DFT results

Task: estimate the r2SCAN meta-GGA result for monoclinic Y₄Mg₃Rh₂ in P2/m, No. 10.
Answer: electrons per atom (filled shells, Y 4d) 2.2, band centre from the Fermi level (filled shells, Y 4d) -1.69 eV, electrons per atom (filled shells, Rh 4d) 8.5 and band centre from the Fermi level (filled shells, Rh 4d) -2.51 eV

Task: estimate the r2SCAN meta-GGA result for Rb3BaBi(P2O7)2 in P21.
Answer: electrons per atom (filled shells, Rb 4p) 6.0, band centre from the valence band top (filled shells, Rb 4p) -8.55 eV, electrons per atom (filled shells, Ba 5p) 5.9, band centre from the valence band top (filled shells, Ba 5p) -10.07 eV, electrons per atom (filled shells, Bi 6s) 1.8 and band centre from the valence band top (filled shells, Bi 6s) -7.76 eV

Task: estimate the r2SCAN meta-GGA result for tetragonal VW₂Al in P4₂/mmc, No. 131.
Answer: electrons per atom (filled shells, V 3d) 3.9, band centre from the Fermi level (filled shells, V 3d) -1.35 eV, electrons per atom (filled shells, W 5d) 5.1, band centre from the Fermi level (filled shells, W 5d) -2.44 eV, electrons per atom (filled shells, Al 3p) 2.4 and band centre from the Fermi level (filled shells, Al 3p) -3.07 eV

Q: What does r2SCAN meta-GGA give for orthorhombic SrMg₄Pt in Pmma, No. 51?
A: The electrons per atom (filled shells, Pt 5d) is 9.5 and the band centre from the Fermi level (filled shells, Pt 5d) is -3.37 eV.

Q: What does r2SCAN meta-GGA give for monoclinic Sc₆Te₃SeS₂ in C2/m, No. 12?
A: The electrons per atom (filled shells, Sc 3d) is 2.0, the band centre from the Fermi level (filled shells, Sc 3d) is -2.91 eV, the electrons per atom (filled shells, Te 5s) is 1.7, the band centre from the Fermi level (filled shells, Te 5s) is -12.45 eV, the electrons per atom (filled shells, Te 5p) is 4.7 and the band centre from the Fermi level (filled shells, Te 5p) is -4.02 eV.

Q: What does r2SCAN+rVV10 give for triclinic C₁₅H₁₆AgN₃O₃S in P1̄, No. 2?
A: The electrons per atom (filled shells, Ag 4d) is 9.9, the band centre from the valence band top (filled shells, Ag 4d) is -2.51 eV, the electrons per atom (filled shells, C 2p) is 2.7, the band centre from the valence band top (filled shells, C 2p) is -5.47 eV, the electrons per atom (filled shells, O 2p) is 4.7 and the band centre from the valence band top (filled shells, O 2p) is -3.71 eV.

Task: estimate the r2SCAN+rVV10 result for monoclinic Cs₆AuH₃Br₂ in C2/m, No. 12.
Answer: electrons per atom (filled shells, Br 4p) 5.8 and band centre from the valence band top (filled shells, Br 4p) -2.08 eV

Task: estimate the r2SCAN meta-GGA result for monoclinic Cu₃PSe₃S in Cm, No. 8.
Answer: electrons per atom (filled shells, Cu 3d) 9.8, band centre from the valence band top (filled shells, Cu 3d) -2.29 eV, electrons per atom (filled shells, P 3p) 2.9, electrons per atom (filled shells, Se 4p) 4.6, band centre from the valence band top (filled shells, Se 4p) -4.06 eV and electrons per atom (filled shells, S 3p) 4.7

Task: estimate the r2SCAN meta-GGA result for orthorhombic Sr₇Al₄Sn₉ in Fmm2, No. 42.
Answer: electrons per atom (filled shells, Al 3p) 2.4, band centre from the Fermi level (filled shells, Al 3p) -3.39 eV, electrons per atom (filled shells, Sn 5s) 1.5, band centre from the Fermi level (filled shells, Sn 5s) -7.48 eV, electrons per atom (filled shells, Sn 5p) 3.3 and band centre from the Fermi level (filled shells, Sn 5p) -2.44 eV

Task: estimate the r2SCAN+rVV10 result for trigonal Mo₂Te₃S in P3m1, No. 156.
Answer: electrons per atom (filled shells, S 3p) 4.4 and band centre from the valence band top (filled shells, S 3p) -4.02 eV

Task: estimate the r2SCAN+rVV10 result for triclinic C₁₂H₈O₃S in P1̄, No. 2.
Answer: electrons per atom (filled shells, C 2p) 2.8, band centre from the valence band top (filled shells, C 2p) -4.78 eV, electrons per atom (filled shells, H 1s) 0.7, band centre from the valence band top (filled shells, H 1s) -5.68 eV, electrons per atom (filled shells, O 2p) 4.6 and band centre from the valence band top (filled shells, O 2p) -4.00 eV

Task: estimate the r2SCAN+rVV10 result for monoclinic NpSb₃S₆ in P2₁/m, No. 11.
Answer: electrons per atom (filled shells, Np 6d) 2.0, electrons per atom (filled shells, Np 5f) 4.2, band centre from the valence band top (filled shells, Np 5f) -0.46 eV, electrons per atom (filled shells, Sb 5s) 1.9, band centre from the valence band top (filled shells, Sb 5s) -9.08 eV and electrons per atom (filled shells, Sb 5p) 2.4